First-principles data

- zinc-blende GaP in F-43m, interstitial N, in the lowest form on its migration path: hybrid DFT (HSE06) (remark: not checked against measurements) relaxation volume for q = -1, E$_F$ at the VBM 9.9 Å3, charge-state -1 relaxation volume, Fermi level pinned to the conduction band edge 13.1 Å3
- a shorted capacitor of polar (Pca21) ZrO2 (001) between NiO2-ended LaNiO3(001) electrodes, 8 cation planes thick, cubic perovskite LaNiO3 strained to fit the film, abrupt single-domain model, polarization counted from cubic fluorite: PBEsol with a finer k-mesh on r2SCAN+rVV10 geometries (remark: the same calculation in r2SCAN+rVV10 missed its lab check; the electrode is strained by up to 5.7%; an electrode reconstructed; carriers spilled into the film in r2SCAN+rVV10, so barriers and fields reflect a pinned band edge, not the interface; includes any change in the interface's bonding) change in the interfacial barrier E$_C$ − E$_F$ on ferroelectric switching (P away from minus toward the electrode) 0.23 eV
- Si-Si bond cleavage in Si(SiH$_3$)(OH)$_2$-SiH$_3$ (a cluster model of silicon) by F⁻ in aqueous solution, 1 M etchant, 3 more waters treated explicitly, associative channel: ωB97M-V/SMD//B3LYP-D4 (remark: this method missed its lab check) relative Gibbs energy of the pre-reactive complex (25 °C, separated reactants as zero) 16.5 kJ mol⁻¹, activation free energy from the separated reactants to the first transition state (Si–F bond formation) at 25 °C 39.1 kJ mol⁻¹, G$_{rel}$ of the 1st intermediate (adduct, T = 25 °C, referenced to separated reactants) 26.0 kJ mol⁻¹, G$_{rel}$ of the second TS (Si–Si bond rupture, 25 °C, zero at the isolated reactants) 42.4 kJ mol⁻¹, Gibbs free energy of the second intermediate (bond cleaved, new group on the central atom) relative to the separated reactants at 25 °C 21.9 kJ mol⁻¹, Gibbs free energy of TS3 (H transfer) relative to the separated reactants at 25 °C 24.2 kJ mol⁻¹
- pristine Mo(110), reaction Mo(CO)6 → Mo(CO)5* + CO* at a full inhibitor layer of hexanethiol (bound by HexSH → C6H13* + S* + ½ H2; 2.6 per nm²), surface cell area 1.54 nm², p = 10 Pa: transition-state theory on rev-vdW-DF2//r2SCAN+rVV10 (remark: not checked against measurements; from a constrained structure, not a true saddle; other bonds change too; the inhibitors move aside, over an unknown barrier; the top may be a constrained point on the way into the layer; with estimated vibrations) k$_B$ T² d ln k/dT for the reaction from the adsorbed state at 250 °C 0.67 eV, log10 of the first-order rate constant for reaction of the adsorbed species, in s⁻¹, at 250 °C 4.4, base-10 logarithm of the reverse rate coefficient in s⁻¹ at 250 °C -0.2, log10 of the site-normalized forward reaction rate in s⁻¹ at 250 °C, treating the reaction as irreversible -4.3